1. aqueous conversion of [Ru(C2H4NO2)(H2O)4]⁺ (octahedral, singlet, ligand bound by 1 amine N and 1 carboxyl O) to [Ru(C2H4NO2)(H2O)5]⁺ (octahedral, singlet, ligand bound by 1 amine N), balanced by liquid water; ligand, in any protonation state: glycinate: r2SCAN-D4/SMD//B3LYP-D4 with no outer waters (remark: not checked against measurements) change in standard Gibbs free energy at 25 °C 36.1 kJ/mol
2. aqueous conversion of [Ni(H2PO4)2(H2O)4] (octahedral, triplet, ligand bound by 2 phosphoryl O, protonated at phosphoryl O ×4) to [Ni(H2PO4)2(H2O)3] (octahedral, triplet, ligand bound by 3 phosphoryl O, protonated at phosphoryl O ×4), balanced by liquid water; ligand, in any protonation state: phosphate: LC-ωPBE-D3(BJ)/SMD//B3LYP-D4 with no outer waters (remark: not checked against measurements) change in standard Gibbs free energy at 25 °C 15.1 kJ/mol